Computed values

Crystal	Symmetry	System	Theory	Remark	Result
w-aluminum nitride	-	Sn_Al, net spin 1 μB at charge 0 and 0 μB at charge -1	HSE	one charge is never the lowest (negative U); one vibration describes it poorly; such barriers missed their lab check, and real ones can be far lower	electron capture barrier Eb (classical, CCD, initial charge state q = 0) 0.00 eV; nonradiative electron capture barrier in the Marcus approximation, charge state 0 before capture 0.00 eV; Marcus barrier height for hole trapping at the defect with charge -1 1.73 eV
amorphous In-Ga-Zn-O (In:Ga:Zn = 5:1:6)	-	O atom (bonded to 2 In and 2 Zn; 3.64 Å from the defect) (the lower in coupling of 2 such) at an O vacancy holding one H (charge -1; as H on metal; the missing O was bonded to 1 In, 1 Ga and 1 Zn; nearest metals In at 1.7 Å, In at 2.0 Å, In at 2.3 Å, Zn at 2.3 Å and Zn at 3.7 Å)	r²SCAN	such values missed their lab check; a learned potential made the glass; the structure isn't a minimum in HSE06; metals trap two of the electrons, and in HSE06 such forms are almost never as stable as charge +1	NQCC C_Q for ¹⁷O -3.32 MHz; electric field gradient asymmetry parameter 0.82
interstitial B atom at the (310) boundary of a Σ5 [001] symmetric tilt bicrystal of CsCl-type NiAl	-	1.29 solute atoms per nm²	LAK + Landauer transport	the same calculation in r2SCAN missed its lab check on pure metals' clean boundaries	solute-induced increase in specific grain boundary resistance 0.047 fΩ m²; specific resistance 0.641 fΩ m²; mean electron reflectance 39.0 %; Landauer–Büttiker conductance per unit area 0.6085 ×10¹⁵ S/m²
SiH4* + Cl* → SiH3* + HCl* on Mo(110) (8.9 Cl/nm² precoverage)	-	1.12 nm² cell	harmonic transition-state theory on rev-vdW-DF2	this method missed its lab check on clean surfaces' barriers; the layer rearranges into a higher form than its reference, and a lower one may exist; a lower path, on which other bonds change too, may exist; only an estimate, as no saddle converged	log10 of the reverse rate constant in s⁻¹ at 300 °C, per site at unit coverages 1.8
low quartz (silica)	-	Ge_Si–N_O, charge 0, C1 symmetry, local vibrational mode: the only one, an asymmetric Si-N-Ge stretch, in a phonon gap	r²SCAN	its lab check passed, but had no case like this	Δω_harm (¹⁴N → ¹⁵N at the defect N) -23.8 cm^-1; isotopic shift Δν in the harmonic approximation (³⁰Si relative to ²⁸Si at a site 1.72 Å from the N of the defect) -5.4 cm^-1
D022 Al3Ta(112) with a flat, clean surface	-	primitive surface cell	LAK + Boltzmann transport	the same calculation in r2SCAN missed its lab check on pure metals	drift-momentum loss fraction 1 − p on electron scattering (specular = 0) 0.650; surface-scattering contribution to the resistivity–thickness product per surface, thick-film limit, averaged over current directions 68.86 μΩ cm nm; Δρ·d per surface, thick-film limit, I ∥ [11-1] 87.54 μΩ cm nm; Δρ·d per surface, thick-film limit, I ∥ [1-10] 50.25 μΩ cm nm; surface diffuseness 1 − p of the unrelaxed structure (0 = fully specular) 0.647; fully diffuse value of one surface's contribution to (ρ − ρ0)d in a thick film 105.99 μΩ cm nm
the reaction cyclo[C(CHCH)CHCHCHCH]* + O* → cyclo[C(CHC)CHCHCHCH]* + OH* on Rh(111)	-	-	harmonic transition-state theory on optB88-vdW//rev-vdW-DF2	the same calculation in rev-vdW-DF2 missed its lab check on barriers	log10 of the site-normalized forward rate constant in s⁻¹ at unit coverages, 200 °C 0.1; log10 of the site-normalized forward rate constant in s⁻¹ at unit coverages, 300 °C 2.5; log10 of the site-normalized forward rate constant in s⁻¹ at unit coverages, 400 °C 4.1; log10 of the reverse rate constant in s⁻¹ at 300 °C, per site at unit coverages 4.6
HfSiW	Pnma	r2SCAN structure, axes b < a < c	HSE06 + Boltzmann transport with a constant relaxation time	the same calculation in r2SCAN missed its lab check on Hall coefficients for a constant mean free path; a component's sign depends on the scattering that is assumed	weak-field ordinary Hall coefficient at 295 K with the magnetic field along the a axis -1.39 ×10⁻¹⁰ m³/C; low-field Hall coefficient R0 for H ∥ b at T = 295 K -6.93 ×10⁻¹⁰ m³/C; low-field ordinary Hall coeff. (295 K, B ∥ c, n-type negative) 1.48 ×10⁻¹⁰ m³/C; ordinary RH at 295 K (low-field limit, directional average, negative if electron-like) -2.28 ×10⁻¹⁰ m³/C
rutile-phase TiO2	-	(110) film at +0.5% biaxial strain, space group Ima2, the ideal rutile cell's axes a ≤ b	GGA-PBEsol	the same calculation in r2SCAN+rVV10 missed its lab check; r2SCAN+rVV10 missed a lab check of how strain shifts anatase's soft mode; undoped rutile TiO2 comes out much too soft	wavenumber of the soft transverse optical phonon polarised along a 85 cm^-1; wavenumber of the soft transverse optical phonon polarised along b 85 cm^-1; soft TO mode frequency for E ∥ c 56 cm^-1; fraction of the a-axis ionic permittivity due to the soft mode 0.20; relative weight of the soft mode in the phonon part of the permittivity (E ∥ b) 0.20; Δε_soft/ε_ion along c 0.69
wurtzite gallium nitride	-	Ga_i, net spin 1 μB at charge +2 and 0 μB at charge +1	HISS	one vibration describes it poorly; such values missed their lab check	Huang–Rhys factor in charge state +2, starting from the geometry of charge state +1 47; ħω_eff, charge state q = +2, along the +2/+1 configuration coordinate 20 meV; Huang–Rhys factor in charge state +1, starting from the geometry of charge state +2 48; ħω_eff, charge state q = +1, along the +2/+1 configuration coordinate 22 meV; luminescence band width at 0 K for capture of an electron by the defect with charge +2 0.29 eV; 0 K emission peak width (FWHM) for capture of a VBM hole by the +1 charge state 0.37 eV
IrH(PF3)3(ads) → IrH(PF3)2(ads) + PF3(ads) on mixed-terminated (Al/Ir) IrAl(110)	-	-	rev-vdW-DF2	the barrier may be too low, as DFT didn't follow the whole path	transition-state Ir–P bond length for the bond being broken 2.91 Å; TS imaginary mode frequency with a frozen slab (absolute value) 41 cm^-1; net charge on the adsorbate at the saddle point (Bader partitioning) -0.59 e; ΔZPE‡ (forward) -0.01 eV
near-interface Al dangling bond with three N back bonds for Si3N4 on polar-oriented Al0.25Ga0.75N	-	0.7 Å into the Al0.25Ga0.75N from interface 1, the metal face, (0001), of Al0.25Ga0.75N against Si3N4, total charge 0, reaction: Al-H + H′2 → Al-H′ + HH′	r²SCAN + harmonic transition-state theory	one path at one site in one model; more than one step, with one saddle converged; only H's modes are counted; no tunnelling; not checked against measurements	H/D KIE for the forward step at 125 °C 1.7; H/D KIE for the forward step at 400 °C 1.5; ratio of reverse rate constants for H and D, kr(H)/kr(D), at 125 °C 1.7; ratio of reverse rate constants for H and D, kr(H)/kr(D), at 400 °C 1.5